Formula & Symmetry & Theory & Remark & Result \\
\hline
RaCa2As2 & P-3m1 & PET-MAD-S 1.6 (machine-learned potential) & - & elastic stiffness constant C44 24.84 GPa; ν_VRH 0.268; polycrystalline P-wave velocity 3.933 km/s; transverse elastic wave velocity in the polycrystal 2.216 km/s; θ_D from elastic constants 225.5 K \\
LiAgAl2S4 & I-4 & hybrid DFT (HSE06) & - & elastic stiffness constant C44 33.77 GPa; ν_VRH 0.313; polycrystalline P-wave velocity 5.427 km/s; transverse elastic wave velocity in the polycrystal 2.829 km/s; θ_D from elastic constants 343.8 K \\
ordered Hf₁.₅Zr₀.₅Pd & P4mm, No. 99 & PET-OMAD-S (machine-learned potential) & - & elastic stiffness constant C44 74.31 GPa; ν_VRH 0.352; polycrystalline P-wave velocity 3.918 km/s; transverse elastic wave velocity in the polycrystal 1.870 km/s; θ_D from elastic constants 234.5 K \\
CdInSbSe & R3m, No. 160 & PET-OMat-S (machine-learned potential) & - & elastic stiffness constant C44 14.22 GPa; ν_VRH 0.306; polycrystalline P-wave velocity 3.351 km/s; transverse elastic wave velocity in the polycrystal 1.773 km/s; θ_D from elastic constants 183.2 K \\
Zr5AgSn3 & P63/mcm & PET-MAD-S 1.6 (machine-learned potential) & - & elastic stiffness constant C44 46.11 GPa; ν_VRH 0.263 \\
FeCo₈Ni₃ & P-31m, No. 162 & PET-OMat-S (machine-learned potential) & - & elastic stiffness constant C44 79.77 GPa; ν_VRH 0.254; polycrystalline P-wave velocity 5.599 km/s; transverse elastic wave velocity in the polycrystal 3.218 km/s; θ_D from elastic constants 480.0 K \\
Rh₄PtGa₅ & P4/mmm, No. 123 & MACE-MPA-0 (machine-learned potential) & - & elastic stiffness constant C44 47.95 GPa; ν_VRH 0.416; polycrystalline P-wave velocity 4.514 km/s; transverse elastic wave velocity in the polycrystal 1.715 km/s; θ_D from elastic constants 239.1 K \\
ordered KMgAs₀.₅Sb₀.₅ & P4mm, No. 99 & DFT (r2SCAN) & - & elastic stiffness constant C44 12.89 GPa; ν_VRH 0.229; polycrystalline P-wave velocity 4.089 km/s; transverse elastic wave velocity in the polycrystal 2.424 km/s; θ_D from elastic constants 259.2 K \\
Hf3Ir2CuAl3 & P-62m & PET-OMat-S (machine-learned potential) & - & elastic stiffness constant C44 111.5 GPa; ν_VRH 0.290; polycrystalline P-wave velocity 4.619 km/s; transverse elastic wave velocity in the polycrystal 2.511 km/s; θ_D from elastic constants 325.0 K \\
SmZn₂Al₂ & I4/mmm, No. 139 & SevenNet-l3i5 (machine-learned potential) & not the ground state & elastic stiffness constant C44 25.38 GPa; ν_VRH 0.359; polycrystalline P-wave velocity 4.436 km/s; transverse elastic wave velocity in the polycrystal 2.079 km/s; θ_D from elastic constants 261.0 K \\
CsFeS₂O₈ & P-3, No. 147 & PET-OMat-S (machine-learned potential) & not the ground state & elastic stiffness constant C44 18.29 GPa; ν_VRH 0.177 \\
Ti₃Co₂Cu & P4/mmm, No. 123 & EAM (force field) & - & elastic stiffness constant C44 87.84 GPa; ν_VRH 0.383 \\
MnFe₂PtNi₂ & P4mm, No. 99 & PET-OMat-S (machine-learned potential) & not the ground state & elastic stiffness constant C44 102.5 GPa; ν_VRH 0.312; polycrystalline P-wave velocity 4.998 km/s; transverse elastic wave velocity in the polycrystal 2.611 km/s; θ_D from elastic constants 374.8 K \\
ordered Cs₀.₅Rb₀.₅HBr₂ & I422, No. 97 & vdW-DF-cx & - & elastic stiffness constant C44 3.20 GPa; highest zone-center phonon frequency of the computed cell 1075 1/cm; ν_VRH 0.330; polycrystalline P-wave velocity 2.319 km/s; transverse elastic wave velocity in the polycrystal 1.167 km/s; θ_D from elastic constants 122.9 K \\
PdNi₃In₆ & P3m1, No. 156 & SevenNet-0 (machine-learned potential) & - & elastic stiffness constant C44 18.06 GPa; ν_VRH 0.410; polycrystalline P-wave velocity 3.741 km/s; transverse elastic wave velocity in the polycrystal 1.459 km/s; θ_D from elastic constants 185.5 K \\
ZnSnWO₆ & P-31c, No. 163 & SevenNet-0 (machine-learned potential) & - & elastic stiffness constant C44 82.37 GPa; ν_VRH 0.324; polycrystalline P-wave velocity 5.852 km/s; transverse elastic wave velocity in the polycrystal 2.989 km/s; θ_D from elastic constants 439.6 K \\
Hf₂WPt & Cmmm, No. 65 & PET-OMat-S (machine-learned potential) & - & elastic stiffness constant C44 66.42 GPa; ν_VRH 0.342; polycrystalline P-wave velocity 3.962 km/s; transverse elastic wave velocity in the polycrystal 1.943 km/s; θ_D from elastic constants 246.5 K \\
Ca₃MoO₆ & R-3, No. 148 & PET-MAD-S 1.6 (machine-learned potential) & - & elastic stiffness constant C44 43.72 GPa; ν_VRH 0.312; polycrystalline P-wave velocity 6.894 km/s; transverse elastic wave velocity in the polycrystal 3.600 km/s; θ_D from elastic constants 500.2 K \\
scheelite-type USiO₄ & - & MACE-MPA-0 (machine-learned potential) & - & elastic stiffness constant C44 68.96 GPa; highest zone-center phonon frequency of the computed cell 810.3 1/cm; ν_VRH 0.351; polycrystalline P-wave velocity 6.037 km/s; transverse elastic wave velocity in the polycrystal 2.891 km/s; θ_D from elastic constants 428.6 K \\
Ag₂CuTaTe₄ & P-42m, No. 111 & vdW-DF-cx & - & elastic stiffness constant C44 10.30 GPa; ν_VRH 0.322; polycrystalline P-wave velocity 2.569 km/s; transverse elastic wave velocity in the polycrystal 1.316 km/s; θ_D from elastic constants 142.9 K \\
Y₂Co₃Rh & R-3m, No. 166 & DFT (r2SCAN) & not the ground state; doubtful & elastic stiffness constant C44 28.59 GPa; highest zone-center phonon frequency of the computed cell 263.9 1/cm; ν_VRH 0.364; polycrystalline P-wave velocity 4.669 km/s; transverse elastic wave velocity in the polycrystal 2.160 km/s; θ_D from elastic constants 286.1 K \\
SrMgAu₅ & I-4m2, No. 119 & PET-OMAD-S (machine-learned potential) & - & elastic stiffness constant C44 22.56 GPa; ν_VRH 0.361; polycrystalline P-wave velocity 3.215 km/s; transverse elastic wave velocity in the polycrystal 1.501 km/s; θ_D from elastic constants 187.0 K \\
TaVFe & P4/nbm & MACE-MPA-0 (machine-learned potential) & - & elastic stiffness constant C44 42.58 GPa; highest zone-center phonon frequency of the computed cell 243.8 1/cm; ν_VRH 0.345; polycrystalline P-wave velocity 4.630 km/s; transverse elastic wave velocity in the polycrystal 2.253 km/s; θ_D from elastic constants 311.7 K \\
Au₂AgZn & P4/mmm, No. 123 & PET-OMat-S (machine-learned potential) & - & elastic stiffness constant C44 40.25 GPa; ν_VRH 0.404; polycrystalline P-wave velocity 3.195 km/s; transverse elastic wave velocity in the polycrystal 1.284 km/s; θ_D from elastic constants 168.3 K \\
K₃InBr₄ & I4/mmm, No. 139 & MACE-MPA-0 (machine-learned potential) & - & elastic stiffness constant C44 4.42 GPa; ν_VRH 0.309; polycrystalline P-wave velocity 2.841 km/s; transverse elastic wave velocity in the polycrystal 1.493 km/s; θ_D from elastic constants 148.0 K \\
ScPd₇Ge₂ & I4/mmm, No. 139 & SevenNet-l3i5 (machine-learned potential) & - & elastic stiffness constant C44 41.34 GPa; ν_VRH 0.372; polycrystalline P-wave velocity 4.384 km/s; transverse elastic wave velocity in the polycrystal 1.977 km/s; θ_D from elastic constants 260.0 K \\
SrCu3 & P63/mmc & PET-MAD-S 1.6 (machine-learned potential) & - & elastic stiffness constant C44 14.53 GPa; ν_VRH 0.296; polycrystalline P-wave velocity 4.066 km/s; transverse elastic wave velocity in the polycrystal 2.188 km/s; θ_D from elastic constants 269.4 K \\
Pd₄Ni₅ & I4/mmm, No. 139 & MEAM (force field) & - & elastic stiffness constant C44 94.36 GPa; ν_VRH 0.339; polycrystalline P-wave velocity 5.186 km/s; transverse elastic wave velocity in the polycrystal 2.560 km/s; θ_D from elastic constants 365.4 K \\
KFeS₃ & R-3m, No. 166 & DFT (PBEsol) & - & elastic stiffness constant C44 8.40 GPa; highest zone-center phonon frequency of the computed cell 432.2 1/cm; ν_VRH 0.316; polycrystalline P-wave velocity 4.159 km/s; transverse elastic wave velocity in the polycrystal 2.156 km/s; θ_D from elastic constants 261.3 K \\
Fe₃Pt & I4/mmm, No. 139 & MACE-MPA-0 (machine-learned potential) & doubtful: it relaxed to a cell whose proportions differ from the given one's by over 8% & elastic stiffness constant C44 101.3 GPa; ν_VRH 0.395 \\
V₂PdNi & Cmmm, No. 65 & MACE-MPA-0 (machine-learned potential) & - & elastic stiffness constant C44 111.7 GPa; ν_VRH 0.302; polycrystalline P-wave velocity 6.008 km/s; transverse elastic wave velocity in the polycrystal 3.200 km/s; θ_D from elastic constants 451.2 K \\
Cs₂PdH₄ & I4/mmm, No. 139 & SevenNet-l3i5 (machine-learned potential) & - & elastic stiffness constant C44 3.32 GPa; ν_VRH 0.322; polycrystalline P-wave velocity 2.138 km/s; transverse elastic wave velocity in the polycrystal 1.096 km/s; θ_D from elastic constants 122.6 K \\